{"formula": "GaAlP2", "sg": "R-3m", "case": "(11-20) surface, 9.6 Å film", "xc": "DFT-PBEsol", "E_vac − E_CBM [eV]": 4.38}
{"formula": "Ca3Pd2Au", "sg": "P4/mmm", "xc": "PET-MAD-S 1.6 (machine-learned potential)", "lowest optical phonon frequency at Γ (imaginary shown as negative) [cm-1]": 53.75}
{"formula": "rhombohedral GeSn", "sg": "R-3m, #166", "case": "substitutional Si impurity at the Sn site (next to 4 Ge), sublattice concentration 1/16", "xc": "r²SCAN+rVV10", "substitution energy [eV]": 0.29}
{"formula": "La2Ag3Cu2", "sg": "C2/m", "case": "Pb substituting for Ag (11-fold site), 1 in 12", "xc": "rVV10", "remark": "doubtful: it includes the strain energy of another functional's geometry", "substitution energy [eV]": -0.11}
{"formula": "orthorhombic Rh2Y2Zn", "sg": "Immm, #71", "case": "(010) surface plane, 11.6 Å slab", "xc": "HISS", "computed E_gap [eV]": 0.00}
{"formula": "orthorhombic In2PdSc", "sg": "Cmcm, #63", "xc": "DFT-PBEsol", "Debye temperature (elastic) [K]": 261.8}
{"formula": "trigonal MgS2Se2Zn3", "sg": "P3m1, #156", "case": "neutral Se-on-S antisite (site 2 of 4), 64-atom cell, chemical potentials of the pure elements", "xc": "hybrid DFT (HSE06)", "energy of formation [eV]": 0.14}
{"formula": "tetragonal Ag3Te2", "sg": "P-421m, #113", "xc": "DFT-PBEsol", "unit-cell edge length a [angstrom]": 6.989, "cell parameter along the c axis [angstrom]": 5.117, "calculated density [g/cm^3]": 7.692, "average nearest-neighbor distance [angstrom]": 2.792, "shortest interatomic distance d_min [angstrom]": 2.775}
{"formula": "V5B2C", "sg": "I4/mcm", "case": "neutral B interstitial, 32-atom cell", "xc": "LAK", "electronic density of states near the Fermi level (within about 0.4 eV) [states/eV per atom]": 0.347}
{"formula": "orthorhombic AlAs2Ga", "sg": "Imm2, #44", "case": "(100) surface plane, 5.6 Å slab", "xc": "DFT (r2SCAN)", "average nearest-neighbor distance [angstrom]": 2.410, "distance between the top and bottom atomic planes of the slab [angstrom]": 6.506, "shortest interatomic distance d_min [angstrom]": 2.354}
{"formula": "Au3Mn", "case": "(100)-oriented film, about 8 Å thick, with palladium in place of the outermost gold", "xc": "hybrid DFT (HSE06)", "computed E_gap [eV]": 0.00}
{"formula": "tetragonal CFeY2Zn", "sg": "P4/mmm, #123", "case": "neutral Y-on-Zn antisite, 30-atom cell, chemical potentials of the pure elements", "xc": "DFT (LDA)", "remark": "doubtful: it includes the strain energy of another functional's geometry", "energy of formation [eV]": 1.58}
{"formula": "CaSi2O5", "sg": "P-1", "case": "Fe substituting for Si (site 5 of 5), 1 in 8", "xc": "r²SCAN+rVV10", "substitution energy [eV]": 5.97}
{"formula": "H2HgNCl", "sg": "Pmma", "xc": "sX-LDA", "computed Eg^dir [eV]": 3.490}
{"formula": "GeP", "sg": "R3m", "case": "sheet, 3 layers", "xc": "DFT (r2SCAN)", "remark": "doubtful", "E_vac − E_CBM [eV]": 4.54}
{"formula": "tetragonal Cs2MgSnTe4", "sg": "I-42m, #121", "xc": "PET-MAD-S 1.6+D3(BJ) (machine-learned potential)", "remark": "without LO-TO splitting", "maximum zone-center phonon frequency (no LO-TO splitting) [cm-1]": 253}
{"formula": "CsRb4CuSb2", "sg": "R-3m", "xc": "SevenNet-0 (machine-learned potential)", "Hill shear modulus [GPa]": 4.21, "Young's modulus E in the Hill approximation [GPa]": 11.38, "elastic constant C11 [GPa]": 21.16, "elastic constant C12 [GPa]": 10.05, "elastic constant C13 [GPa]": 6.84, "elastic constant C33 [GPa]": 25.56}
{"formula": "tetragonal AgAl2FeRh4", "sg": "P4/mmm, #123", "xc": "DFT (r2SCAN)", "electronic density of states near the Fermi level (within about 0.4 eV) [states/eV per atom]": 0.443, "spin polarization near the Fermi level [%]": -18.02, "largest atomic spin magnetic moment [μ_B]": 3.388}
{"formula": "orthorhombic HfSc5Zn6", "sg": "Cmmm, #65", "case": "(010) surface plane, 7.0 Å slab", "xc": "WC", "WF [eV]": 3.03}
{"formula": "tetragonal Ni3Ta2", "sg": "P4/nmm, #129", "case": "(100) surface plane, 6.3 Å slab", "xc": "BLYP", "electronic density of states near the Fermi level (within about 0.2 eV) [states/eV per atom]": 1.098}
{"formula": "cubic AsFeMn", "sg": "F-43m, #216", "case": "(110) surface plane, 5.7 Å slab", "xc": "PET-OMat-S (machine-learned potential)", "E_surf [J m⁻²]": 1.52}
{"formula": "thortveitite-type Sc2Ge2O7", "sg": "C2/m", "case": "Ga substituting for Ge, 1 in 6", "xc": "hybrid DFT (HSE06)", "remark": "doubtful: it includes the strain energy of another functional's geometry", "substitution energy [eV]": 2.87}
{"formula": "rhombohedral barium bismuthate", "sg": "R-3, #148", "case": "(10-10) surface plane, 7.1 Å slab", "xc": "r²SCAN+SOC", "remark": "doubtful: it includes the strain energy of another functional's geometry", "E_surf [J m⁻²]": 0.65}
{"formula": "tetragonal FePtRh2", "sg": "I-4m2, #119", "xc": "DFT (r2SCAN)", "formation enthalpy [eV atom⁻¹]": -0.17}
{"formula": "monoclinic La3PdZn", "sg": "C2/m, #12", "case": "(110) surface plane, 10.4 Å slab", "xc": "DFT (r2SCAN)", "E_surf [J m⁻²]": 0.93}
{"formula": "cubic GaSc3", "sg": "Pm-3m, #221", "xc": "PET-OMat-S (machine-learned potential)", "atomic volume [Å³/atom]": 21.3}
{"formula": "monoclinic Ga3In5S2Se4Te2", "sg": "Pm, #6", "xc": "rev-vdW-DF2", "atomic volume [Å³/atom]": 28.8}
{"formula": "hexagonal C2Nb4SSn", "sg": "P-6m2, #187", "case": "neutral C-on-S antisite, 32-atom cell, chemical potentials of the pure elements", "xc": "DFT (r2SCAN)", "energy of formation [eV]": 1.98}
{"formula": "TaPd9Zn2", "sg": "P4/mmm", "case": "neutral Zn vacancy, 48-atom cell, from the pure elements", "xc": "BEEF-vdW", "remark": "doubtful: it includes the strain energy of another functional's geometry", "energy of formation [eV]": 2.29}
{"formula": "cubic F6Fr3Ir", "sg": "Fm-3m, #225", "case": "(110) surface plane, 10.2 Å slab", "xc": "hybrid DFT (HSE06)", "computed E_gap [eV]": 2.83}
{"formula": "cubic AuCuRhZn", "sg": "F-43m, #216", "case": "neutral Zn vacancy, 32-atom host supercell", "xc": "DFT (r2SCAN)", "average nearest-neighbor outward relaxation at the defect site [angstrom]": -0.068, "largest displacement of a host atom [angstrom]": 0.121}
{"formula": "monoclinic Mg5O8Zn3", "sg": "P2/m, #10", "case": "neutral O vacancy (site 2 of 4), 32-atom cell, chemical potentials of the pure elements", "xc": "hybrid DFT (HSE06)", "remark": "doubtful: it includes the strain energy of another functional's geometry", "energy of formation [eV]": 5.54}